Calculated properties

Ru (11$\bar{2}$2) GB with V_Ru (tight site)
functional: PET-MAD (a learned potential)
grain boundary segregation energy per defect: 0.159 eV
grain boundary formation energy: 2.17 J/m²
grain boundary expansion: 0.570 Å

(11$\bar{2}$3) Ru GB with O solute in interstitial void 1
functional: LDA (Quantum ESPRESSO, on a learned potential's structure)
grain boundary segregation energy per defect: -2.03 eV
grain boundary formation energy: 0.916 J/m²

a Σ3(112) grain boundary in Cu, second form, with S in hole 1
functional: r2SCAN (our DFT code, relaxing)
grain boundary segregation energy per defect: -1.10 eV
grain boundary formation energy: 0.486 J/m²
grain boundary expansion: 0.572 Å
area-specific resistance (ASR): 0.5275 fΩ m²

form 2 of the Σ5(100) twist GB in Cu with one tight lattice site vacant in a cell enlarged 3-fold
functional: PET-MAD (a learned potential)
grain boundary segregation energy per defect: -0.201 eV
grain boundary formation energy: 1.21 J/m²
grain boundary expansion: 0.485 Å

a Σ5 twist (100) grain boundary in Ir with Cl for its roomy atom
functional: PET-MAD (a learned potential)
grain boundary segregation energy per defect: -1.31 eV
grain boundary formation energy: 0.574 J/m²
grain boundary expansion: 0.737 Å

(10-14) grain boundary in Ru with C in hole 1 and O in hole 2 and C for its tight atom
functional: PET-MAD (a learned potential)
grain boundary segregation energy per defect: -1.11 eV
grain boundary formation energy: -0.368 J/m²
grain boundary expansion: 0.826 Å

a Σ11(113) grain boundary in Cu with C in hole 2 and C for its roomy atom, in a 4-fold cell
functional: PET-MAD (a learned potential, grain ang: 16, relaxed ang: 12)
grain boundary segregation energy per defect: -0.673 eV
grain boundary formation energy: -0.164 J/m²
grain boundary expansion: 0.442 Å

a Σ5(310) grain boundary in W with F in hole 1
functional: PET-MAD (a learned potential)
grain boundary segregation energy per defect: -3.03 eV
grain boundary expansion: 0.643 Å